Simulation summary

Mn3S8Ta2 (Pbam, no. 55) by r2SCAN → sizes of spin moments (with spin-orbit coupling, Ta) 0.21 μB, net spin moment (with spin-orbit coupling) 9.00 μB per formula unit
Co3SnZr2 (P6_3/mmc, no. 194) by r2SCAN → sizes of spin moments (with spin-orbit coupling, Co) 1.77 μB
CeK2Se6U2 (C2/m, no. 12) by r²SCAN+rVV10 → sizes of spin moments (with spin-orbit coupling, Ce) 1.03 μB, sizes of spin moments (with spin-orbit coupling, U) 2.21 μB, net spin moment (with spin-orbit coupling) 5.76 μB per formula unit
AuCuMn (I4mm, no. 107) by r2SCAN → sizes of spin moments (with spin-orbit coupling, Mn) 3.98 μB, net spin moment (with spin-orbit coupling) 4.08 μB per formula unit
Na2CmF6 (P-3, no. 147) by r2SCAN → sizes of spin moments (with spin-orbit coupling, Cm) 5.35 μB, net spin moment (with spin-orbit coupling) 5.79 μB per formula unit
Sc2CoPt (Fm-3m) by r2SCAN → sizes of spin moments (with spin-orbit coupling, Co) 1.58 μB, sizes of spin moments (with spin-orbit coupling, Pt) 0.15 μB, net spin moment (with spin-orbit coupling) 1.04 μB per formula unit
PbNb2F11 (Ibam) by r2SCAN → sizes of spin moments (with spin-orbit coupling, Nb) 0.24 μB, net spin moment (with spin-orbit coupling) 0.99 μB per formula unit
PtTi2Zn (I4/mmm, no. 139) by r2SCAN → sizes of spin moments (with spin-orbit coupling, Ti) 0.66 μB